With r2SCAN, we obtain for Rb3Ag2F9 in P-3m1, no. 164 an electron effective mass in the ab plane of 1.6 m0 and an electron effective mass along the c axis of 14 m0.
Calculations on Ba2NiSbN in P4/mmm, no. 123 with r²SCAN+rVV10 yield a worst-axis resistivity scaling figure of merit ρ0 × λ of 431 ×10⁻¹⁶ Ω m².
With r2SCAN, we obtain for IrPtGe6S2 in P-1, no. 2 a bulk modulus of 103 GPa.
With r²SCAN+rVV10, we obtain for Sc4Bi3Se in Cmmm a lightness (L*) of 70, a color coordinate a* of 0.00, a b* of -2 and a chroma (C*ab) of 2.
With r²SCAN+rVV10, we obtain for BaAuSb2 in Cmcm, no. 63 a mean ε2 over 800–2500 nm (interband only, no Drude term) of 11.
Calculations on Na2PtH6 in Fm-3m, no. 225 with r2SCAN yield an elastic tensor component C11 of 47.2 GPa, an elastic tensor component C12 of 15.3 GPa and an elastic tensor component C44 of 19.5 GPa.
Calculations on K5SrNbP4 in Cc, no. 9 with r²SCAN+rVV10 shifted to the HSE06 gap yield a refractive index in the long-wavelength limit of 2.42, an electronic contribution to the dielectric constant of 5.85, a 589 nm refractive index of 3.03, a static electronic birefringence of 0.061, a birefringence at 589 nm of 0.095 and a direct optical absorption onset E_onset at 1 μm⁻¹ of 2.09 eV.
Calculations on ZrVRh6 in P4/mmm, no. 123 with r2SCAN yield an average net Bader charge per Zr atom of 1.75 e, an average net Bader charge per V atom of 1.30 e and an average net Bader charge per Rh atom of -0.51 e.